monoclinic Pb$_{6}$S$_{5}$Se (space group C2/m, #12) | HSE | calculated smallest direct gap 0.998 eV
tetragonal Mg$_{3}$O$_{5}$Zn$_{2}$ (space group I4/mmm, #139), (1 1 0) slab, t$_{film}$ = 4.2 Å | r²SCAN+D3(BJ)-ATM | calculated smallest direct gap 3.162 eV
SnSiO4 (space group Pmn21), (100) surface, 5.9 Å film | PBE0@PBE | calculated smallest direct gap 3.880 eV
wolframite-type O$_{4}$ScTa | HSEsol | calculated smallest direct gap 5.688 eV